Al₂CO in Pmc2₁ was studied in DD-r2SCANH, where its Eg^dir − Eg (DD-r2SCANH) equals 0.03 eV.
Within DFT-PBEsol, Cu3AgP8 in P21 is found to have a bulk modulus K of 98 GPa.
Ca₂HfZrS₆ in P2₁/c was studied in DFT-HSE06, where its calculated VBM–CBM gap equals 2.16 eV.
Within DFT-r2SCAN, Pd₅ZnS in P4/mmm is found to have a G-modulus of 51 GPa and a Young's modulus E of 138 GPa.
MgPtGe in F-43m was studied in r2SCAN, from the optical spectrum, where its intraband plasma frequency equals 7.29 eV.
Within r2SCAN+rVV10 with independent particles and HSE06's gap, Cd₂GeAs₄ in Pnma is found to have a polarization anisotropy of the absorption onset of 0.30 eV, an ion-clamped dielectric constant within the independent-particle approximation (IPA) of 13.22, a theoretical maximum solar cell efficiency for a film 500 nm thick of 19.8 % and an α at λ = 589 nm of 16.46 per μm.
a Sm₅Ir₃(110) slab in P4/ncc was studied in DFT-r2SCAN, where its surface energy σ equals 1.17 J m-2.
Within DFT-r2SCAN, a LaWB₄(112̄2) slab in P6/mmm is found to have a surface energy σ of 1.32 J m-2.
Within DFT-r2SCAN, cinnabar HgTe is found to have an E_form of -0.17 eV/atom. As measured, HgTe (F-43m) has a formation enthalpy of -7.6 kcal/mol (298 K).
Within DFT-r2SCAN, Sc₂Mg₄N in P3̄m1 (spin-orbit: if heavy) is found to have a phonon-limited resistivity at 300 K along the most conductive direction (r2SCAN, with any spin-orbit correction) of 10.76 uOhm cm, a resistivity anisotropy ρ_max/ρ_min (r2SCAN, with any spin-orbit correction) of 5.63, a Ziman resistivity ρe-ph at T = 77 K (r²SCAN plus SOC correction, if any) of 1.40 uOhm cm, a relative increase in electron-phonon resistivity with temperature at 300 K in r²SCAN (spin-orbit correction included, if any) of 0.407 % per K, a Drude momentum relaxation time of electrons at 300 K in r2SCAN, with any spin-orbit coupling correction included of 16.9 fs and a ħω_p (r2SCAN, incl. any SOC correction) of 4.42 eV.
Nb3VB8 in P6/mmm was studied in DFT-r2SCAN, where its density equals 6.49 g/cm3, its decomposition energy (negative if stable) equals 12 meV atom⁻¹, its atomisation energy per atom equals 6.87 eV/atom and its Fermi-level density of states equals 0.36 per eV per atom.
Within DFT-r2SCAN, the (111) surface of TiTaB2 in P21/m is found to have a surface energy σ of 3.55 J m-2.
a GeSi₄C₅(100) slab in I4̄m2 was studied in DFT-r2SCAN, where its surface energy σ equals 3.08 J m-2.
Ag in C2/m was studied in r2SCAN, harmonic, where its lowest zone-center optical phonon frequency from r2SCAN (imaginary modes shown as negative) equals 6 1/cm, its largest vibrational wavenumber at the Brillouin-zone centre (r2SCAN, LO shift omitted) equals 177 1/cm, its lowest phonon frequency at cell-doubling wave vectors from r2SCAN (negative values denote imaginary modes) equals -9 1/cm, its largest imaginary phonon frequency (r2SCAN, given as negative, 0 if none) equals -9 1/cm and its max. phonon freq. (r2SCAN) equals 184 1/cm.
Mg(OH)Br in P3m1 was studied in HSE06+D3, where its volume equals 13.6 A^3/atom.
Cs₂NaP₃O₉ in P2₁3 was studied in DFT-r2SCAN, where its E_form equals -2.42 eV/atom.